First-principles data

At the DFT-r2SCAN level, neutral Mg(Rh) in Mg4RhNi (P4/mmm) (calculated in a cell of 24 atoms) shows a DOS within ~0.4 eV of E_F of 0.411 states/eV per atom. At the DFT-r2SCAN level, Si(Ti) in delta′-dititanium nitride (dopant: Si, 5%) shows a DOS within ~0.4 eV of E_F of 0.470 states/eV per atom. According to SCAN+rVV10, NbIrCu4 (F-43m) has a DOS within ~0.4 eV of E_F of 0.309 states/eV per atom. According to r²SCAN+SOC, Zr2InSn (P4/mmm) has a DOS within ~0.4 eV of E_F of 0.502 states/eV per atom. According to optB88-vdW, Ir substituting for In in rock-salt InP (Fm-3m) (25% Ir) has a DOS within ~0.4 eV of E_F of 0.413 states/eV per atom. At the rVV10 level, neutral v(F) (2-fold site) in PdHF6 (C2/m) (calculated in a cell of 32 atoms) shows a DOS within ~0.4 eV of E_F of 0.661 states/eV per atom. According to DFT (LDA), W(Mo) in lacunar spinel Mo4AlS8 (F-43m) (1 of 8 replaced) has a DOS within ~0.4 eV of E_F of 0.522 states/eV per atom, a net spin magnetisation per cell of 0.001 Bohr magnetons and a maximum local spin moment of 0.001 Bohr magnetons. According to DFT-HSE06, Pb substituting for Ag in SrAu2Ag2 (I4/mmm) (1 in 10) has a DOS within ~0.4 eV of E_F of 0.321 states/eV per atom. At the DFT-HSE06 level, Sn(Si) in AlB2-type yttrium disilicide (1 of 16 replaced) shows a DOS within ~0.4 eV of E_F of 0.441 states/eV per atom. At the DFT-PBEsol level, W(Sc) (8-fold site) in Sc5Ge3 (P63/mcm) (1 of 20 replaced) shows a DOS within ~0.4 eV of E_F of 0.691 states/eV per atom. According to MS-B86bl, neutral B(i) in HfTiMo2N2 (Pm) (calculated in a cell of 24 atoms) has a DOS within ~0.4 eV of E_F of 0.452 states/eV per atom. According to DFT-PBEsol, Al substituting for Ti in TiRh3 (Pm-3m) (1 in 8) has a DOS within ~0.4 eV of E_F of 0.887 states/eV per atom. At the DFT-PBEsol level, Mn(Ir) in Mg6IrBi2 (P31m) (1 of 6 replaced) shows a DOS within ~0.4 eV of E_F of 0.331 states/eV per atom, a spin polarization near the Fermi level of -2.26 % and a maximum local spin moment of 3.068 Bohr magnetons. At the DFT-r2SCAN level, neutral Nb(Ta) in TaNbW6 (P4/mmm) (calculated in a cell of 32 atoms) shows a DOS within ~0.4 eV of E_F of 0.389 states/eV per atom. At the rMS-RPBEl level, neutral v(Nb) (15-fold site) in Nb3GaC (Cmcm) (calculated in a cell of 30 atoms) shows a DOS within ~0.4 eV of E_F of 0.498 states/eV per atom. At the HSEsol level, TiAgAl2 (I-4m2) shows a DOS within ~0.4 eV of E_F of 0.616 states/eV per atom.